DFT results

[HSE06] an N vacancy with added O near the interface of Si3N4 on the polar faces of Al0.25Ga0.75N, 3.9 Å into the Al0.25Ga0.75N from interface 1, the metal face, (0001), of Al0.25Ga0.75N against Si3N4 (remark: one site in one model): net spin magnetic moment in charge state -1 = 0.00 μ_B, d_min of the O atom (bond to Ga, q = -1) = 1.840 Å, intrinsic atomic orbital (IAO) partial charge of O in charge state -1 = -0.75 e
[HSE06] sphalerite ZnTe, Rh atom occupying a Zn lattice site, μ_i = μ_i(pure element) for every species (remark: a hybrid suits this metal reservoir poorly; not checked against measurements): defect formation energy E^f for a mid-gap Fermi level = 1.56 eV, favored charge state for the Fermi level at the gap center = -1 e, ΔE_f(q = +1) with the Fermi energy at the VBM = 1.49 eV, ΔE_f(q = 0) with the Fermi energy at the VBM = 1.58 eV, ΔE_f(q = -1) with the Fermi energy at the VBM = 2.72 eV
[RPBE//r2SCAN+rVV10] hydroxylated β-Ga2O3(010) with 5.8 terminal and 5.8 bridging OH/nm², reaction O-In(NMe2)2* + H2O → O-In(NMe2)(OH)* + HNMe2 (co-reactant's ligand exchange; following O-H* + In(NMe2)3 → O-In(NMe2)2* + HNMe2; the grafted In is bonded to one O and two OH of the surface), slab model with a 1.37 nm² lateral cell (remark: r2SCAN+rVV10 missed its lab check on barriers; a barrierless path may exist; a higher saddle may lie on the way; the saddle covers only a later part of the step; the saddle covers only part of the step): ΔE‡_rev (adsorbed products) = 0.05 eV
[ωB97M-V//ωB97X-D3(BJ)] protonolysis reaction SnCl2I2(g) + HI(g) → SnClI3(g) + HCl(g) (remark: this method missed its lab check on activation energies): Δ‡H at 298 K (singlet PES, referenced to separated reactants) = 79.3 kJ mol⁻¹
[HSE06 on r2SCAN geometries] Fd-3m diamond doped to a level of 2.8×10²¹/cm³ by replacing 1.56% of its C with Tl, neutral dopants on a regular lattice, r2SCAN cell of the dopant-free crystal, SOC off (remark: not checked against measurements): band velocity relative to the undoped band's, corrected for the dopant array's band folding, valence band, at the level one hole per dopant would reach = 0.79, unfolded VB spectral weight retention at the one-hole-per-dopant level = 62 %, Tl contribution to the valence band at the one-hole-per-dopant level = 2.7 %, fraction of undoped valence-band states on the atom that the dopant replaces, at E_F for one hole per dopant = 1.6 %
[r2SCAN] amorphous In-Zn oxide (In:Zn = 1:1), Zn atom (neighbours O at 1.90, 1.92 and 2.01 Å; H at 1.66 Å; nearest metal Zn at 2.98 Å; 1.66 Å from the defect) at an O vacancy holding two H (charge +2; as one H on metal and a hydroxyl; the missing O was bonded to 3 In and 1 Zn; nearest metals Zn at 1.8 Å, In at 2.2 Å, In at 2.3 Å, In at 2.8 Å and In at 3.0 Å) (remark: not checked against measurements; a learned potential made the glass; without the cell's charged background, about 0.2 eV higher per unit of positive charge; with the core hole its sign may differ): initial-state Zn 1s core-level binding energy shift relative to the Zn average in the defect-free film = 1.25 eV, Zn 1s binding energy shift in the initial-state approximation, relative to the same atom without the defect = 1.05 eV
[HSE06] hafnon (HfSiO4), Sn atom occupying a Hf lattice site, charge -1, spin 1/2, about D2d symmetry, nucleus: O with 1 Si at 1.62 Å and 2 Hf at 2.08 to 2.32 Å, 4.59 Å from the atom with the most spin, mean of 4 alike (remark: this charge is never the stable one): isotropic hyperfine parameter a for ¹⁷O = -9.42 MHz, A_dip(¹⁷O) (A∥ = A_iso + 2A_dip) = -1.30 MHz, eQV_zz/h at the ¹⁷O nucleus = -2.86 MHz, η_EFG = 0.75, net unpaired spin inside the atomic Voronoi polyhedron = 0.008 electrons, local s-channel spin population (PAW-sphere projection) = 0.001 electrons
[HSE06 ΔSCF on r2SCAN+rVV10 geometries] hydroxylated m-HfO2(-111) with terminal and bridging OH coverages of 2.3 and 2.3 nm⁻², Cl atom (bonded to Hf of the surface) of reacted PCl3 (split into Cl2P (on Hf and O) and Cl (on Hf)), surface concentration Γ = 0.76 nm⁻² (remark: its lab check passed, but had no case like this; other products may be lower): E_B(Cl 2p3/2) (adsorbate-free surface E_vac = 0, calibrated to one experimental line) = 202.76 eV
[PBEsol ΔSCF on r2SCAN+rVV10 geometries] OH/H-terminated Ge(100)-(2×1) (one of each per dimer, all OH on the same side of the dimer row), Cl atom (in Cl5Si2; bonded to Si; one of 5 alike) of the adsorbed product of the step O-H* + Si2Cl6 → O-Si(SiCl3)Cl2* + HCl (SiCl3 = trichlorosilyl), surface concentration Γ = 0.78 nm⁻² (remark: not checked against measurements; the product may have lower forms): Cl 2p3/2 binding energy shift relative to Cl bonded to Si in gas-phase Si2Cl6 = -1.19 eV
[PBEsol on HSE06 geometries] baddeleyite (ZrO2), defect pair of an O monovacancy and an Y atom occupying a Zr lattice site, charge 0, spin 1/2, on the O site with 3 Zr at a mean 2.09 Å, about C1 symmetry, nucleus: Zr with 6 O at 2.05 to 2.27 Å, 3.49 Å from the atom with the most spin: net unpaired spin inside the atomic Voronoi polyhedron = 0.220 electrons
[r2SCAN with a full core hole] amorphous Ga-Zn oxide (Ga:Zn = 2:1), O atom (neighbours Ga at 1.97 Å (which has 4 O), Zn at 1.97 Å (4 O), Zn at 2.10 Å (4 O), Zn at 2.11 Å (4 O); 3.89 Å from the defect) at an O vacancy (charge 0; the missing O was bonded to 3 Ga; nearest metals Ga at 1.6 Å, Ga at 1.7 Å, Zn at 3.4 Å, Zn at 3.4 Å and Ga at 3.5 Å), 1 eV broadening, energy scale calibrated to ZnO's measured peak (remark: such values missed their lab check; a learned potential made the glass; includes a lasting rearrangement of the glass): oxygen K-edge photoabsorption onset (defined by σ reaching 0.25 Mb) = 532.49 eV, normalized first moment of the O K-edge XAS spectrum over 528–548 eV = 538.42 eV, photon energy of the 1st of 2 absorption maxima at the oxygen K edge = 534.1 eV, O K-edge XAS peak position (peak 2 of 2) = 545.5 eV
[r2SCAN ΔSCF on r2SCAN+rVV10 geometries] Si0.5Ge0.5(100)-(2×1):H with one H per dimer atom, O atom (in C9H21O3Ti; bonded to C and Ti; one of 3 alike) of the adsorbed product of the step Si-H* + Ti(OiPr)4 → Si-Ti(OiPr)3* + iPrOH, surface concentration Γ = 0.82 nm⁻² (remark: not checked against measurements; one random arrangement of the alloy; the product may have lower forms): ΔE_B O 1s vs. gas-phase Ti(OiPr)4 O bonded to C and Ti = -0.25 eV, initial-state part of the O 1s shift (relative to O bonded to C and Ti in gaseous Ti(OiPr)4) = 1.23 eV, final-state (screening) part of the O 1s shift (relative to O bonded to C and Ti in gaseous Ti(OiPr)4) = -1.48 eV